Formula  Symmetry  System  Functional  Remark  Result
CuAl7  Fm-3m  neutral point defect Cu_Al (next to 10 Al and 2 Cu), cell size N_atoms = 64  SG4  -  density of electronic states g(E) within roughly 0.4 eV on either side of the Fermi level 0.384 states/eV per atom
ScZnVO4  Imma  neutral point defect Vac_Sc, cell size N_atoms = 28  DFT (r2SCAN)  -  density of electronic states g(E) within roughly 0.4 eV on either side of the Fermi level 0.184 states/eV per atom; degree of spin polarisation around E_F 99.99 %; net spin magnetisation per cell 5 μ_B
Sc4HfNi5  P4/mmm  -  r2SCAN+SOC  -  density of electronic states g(E) within roughly 0.4 eV on either side of the Fermi level 0.695 states/eV per atom
Hf4MoC3N2  R-3m  point defect O_N, 1 of 6 replaced  DFT (r2SCAN)  -  density of electronic states g(E) within roughly 0.4 eV on either side of the Fermi level 0.250 states/eV per atom
MgLaZnIn2  I-4m2  point defect Si_In, 1 of 10 replaced  hybrid DFT (HSE06)  -  density of electronic states g(E) within roughly 0.4 eV on either side of the Fermi level 0.260 states/eV per atom
Sc2Co3Si  P63/mmc  point defect In_Si, 1 of 6 replaced  DFT (r2SCAN)  -  density of electronic states g(E) within roughly 0.4 eV on either side of the Fermi level 0.968 states/eV per atom
Y2FeAl4Ge2  I4/mmm  neutral point defect V_Y, cell size N_atoms = 36  hybrid DFT (HSE06)  -  density of electronic states g(E) within roughly 0.4 eV on either side of the Fermi level 0.317 states/eV per atom
Sc3PdCu8  P3m1  neutral point defect Pd_Sc (next to 12 Cu and 4 Sc), cell size N_atoms = 36  WC  -  density of electronic states g(E) within roughly 0.4 eV on either side of the Fermi level 0.578 states/eV per atom
Ca2Cu4Zn3Al  P-4m2  point defect Ga_Al, 1 of 4 replaced  DFT (r2SCAN)  -  density of electronic states g(E) within roughly 0.4 eV on either side of the Fermi level 0.430 states/eV per atom
Pt5SSe8Te  P3m1  neutral point defect V_Pt (site 5 of 5), cell size N_atoms = 45  DFT (LDA)  -  density of electronic states g(E) within roughly 0.4 eV on either side of the Fermi level 0.314 states/eV per atom
Ag5In2Sn  Pmmm  neutral Ag vacancy (site 3 of 4), 32-atom cell  HSE12s  doubtful: the k-mesh, or the interpolation on it, may be too coarse  density of electronic states g(E) within roughly 0.4 eV on either side of the Fermi level 0.287 states/eV per atom
Cu3SbTe4  I-42m  Ag substituting for Cu (site 2 of 2), 1 in 12  DFT (r2SCAN)  -  density of electronic states g(E) within roughly 0.4 eV on either side of the Fermi level 0.367 states/eV per atom
MnPd14Ga  P4/mmm  -  DFT (r2SCAN)  -  density of electronic states g(E) within roughly 0.4 eV on either side of the Fermi level 1.046 states/eV per atom; degree of spin polarisation around E_F -11.81 %; largest single-site spin moment (m_max) 4.273 μ_B
HfNb2V3N6  P3m1  neutral point defect Hf_V (site 2 of 3), cell size N_atoms = 48  hybrid DFT (HSE06)  doubtful: the average over energy may be far from the value at the Fermi level itself, and can even change the other way  density of electronic states g(E) within roughly 0.4 eV on either side of the Fermi level 0.229 states/eV per atom
ZrNb3Fe8  R3m  -  DFT (r2SCAN)  -  density of electronic states g(E) within roughly 0.4 eV on either side of the Fermi level 0.846 states/eV per atom; degree of spin polarisation around E_F 24.58 %; largest single-site spin moment (m_max) 2.554 μ_B
YNb2Ru3  P4/mmm  neutral Nb interstitial, 24-atom cell  optB88-vdW  -  density of electronic states g(E) within roughly 0.4 eV on either side of the Fermi level 0.824 states/eV per atom
TaNi7  P-6m2  Cu substituting for Ni (site 1 of 3), 1 in 21  DFT-PBEsol  -  density of electronic states g(E) within roughly 0.4 eV on either side of the Fermi level 1.292 states/eV per atom
NbWMo2Co12  Imm2  neutral point defect V_Co (site 2 of 6), cell size N_atoms = 32  DFT-PBEsol  -  density of electronic states g(E) within roughly 0.4 eV on either side of the Fermi level 0.940 states/eV per atom; degree of spin polarisation around E_F -2.58 %; net spin magnetisation per cell 2.501 μ_B; largest single-site spin moment (m_max) 0.259 μ_B
Ca2CuO3  Immm  point defect La_Ca, 1 of 10 replaced  vdW-DF-C09  -  density of electronic states g(E) within roughly 0.4 eV on either side of the Fermi level 0.172 states/eV per atom
CaPt3B  P-6m2  neutral point defect N_i, cell size N_atoms = 30  rev-vdW-DF2  -  density of electronic states g(E) within roughly 0.4 eV on either side of the Fermi level 0.309 states/eV per atom
EuAg5  P6/mmm  -  mBEEF  -  density of electronic states g(E) within roughly 0.4 eV on either side of the Fermi level 0.971 states/eV per atom; degree of spin polarisation around E_F 69.40 %; largest single-site spin moment (m_max) 6.771 μ_B
Hf5IrGa2  Fmmm  neutral Ir-on-Ga antisite, 32-atom cell  hybrid DFT (HSE06)  -  density of electronic states g(E) within roughly 0.4 eV on either side of the Fermi level 0.746 states/eV per atom
Li2ZnSi  P-3m1  point defect Al_Zn, 1 of 18 replaced  BEEF-vdW  -  density of electronic states g(E) within roughly 0.4 eV on either side of the Fermi level 0.079 states/eV per atom
Bi3Se4  R-3m  point defect Br_Se (6-fold site), 1 of 16 replaced  HSE06+D3(BJ)  -  density of electronic states g(E) within roughly 0.4 eV on either side of the Fermi level 0.342 states/eV per atom